DFT results

Calculations on Y8P3Te4S in R-3m with r2SCAN+rVV10 yield an elastic constant (C11) of 144 GPa, an elastic constant (C12) of 37.1 GPa, an elastic constant (C13) of 53.9 GPa, an elastic constant (C33) of 132 GPa, an elastic constant (C44) of 64.8 GPa and an elastic constant (C14) of -22.4 GPa.

With DFT-r2SCAN, we obtain for Zr5Pb3As in P6_3/mcm a reflectance (450 nm) of 44 %, a reflectance (550 nm) of 47 %, a reflectance (633 nm) of 52 % and a reflectance (650 nm) of 53 %.

With DFT-r2SCAN, we obtain for KPtO3 in R-3 a cohesive energy with spin-orbit coupling of 3.87 eV/atom.

Calculations on BaAu4Bi4 in P4_2/nmc with r2SCAN+rVV10 yield an electrons per atom (filled shells, Bi 6p) of 3.5 and a band centre from the Fermi level (filled shells, Bi 6p) of -3.26 eV.

Calculations on Li2SrSe2 in P-3m1 with r2SCAN shifted to the HSE06 gap yield an onset of direct absorption at 1 per μm of 4.12 eV, a calculated onset above band gap of 0.30 eV, an onset of direct absorption at 10 per μm of 4.33 eV, a direct absorption at 589 nm of 0.00 per μm and an efficiency of an ideal solar cell 0.5 μm thick by direct absorption of 0.0 %.

Calculations on Rb3PaGe2Se6 in C2/m with r2SCAN+rVV10 yield a calculated band gap of 1.35 eV.

Calculations on YPd9Al2 in P4/mmm with DFT-r2SCAN yield a nearest neighbours (Pd–Pd) of 2.70 Å, a nearest neighbours (Pd–Al) of 2.71 Å and a nearest neighbours (Y–Pd) of 2.83 Å.

Calculations on Ag2AuGe in C2/c with DFT-r2SCAN yield a formation energy of 0.09 eV/atom.

With r2SCAN+U, we obtain for MnPtSnO6 in P4_2nm an elastic constant (C11) of 255 GPa, an elastic constant (C12) of 233 GPa, an elastic constant (C13) of 158 GPa, an elastic constant (C33) of 491 GPa, an elastic constant (C44) of 105 GPa and an elastic constant (C66) of 219 GPa.

With r2SCAN+rVV10, we obtain for Sn5AsTe4 in I4 a wavelength (dip in reflectance) of 500 nm and a reflectance (dip in reflectance) of 66 %.

With DFT-r2SCAN, we obtain for CrFe2Pt in I4/mmm a mean interband ε2 from 800 to 2500 nm of 17.

With DFT-r2SCAN, we obtain for TiPd2Bi in P4/mmm a bulk modulus of 119 GPa.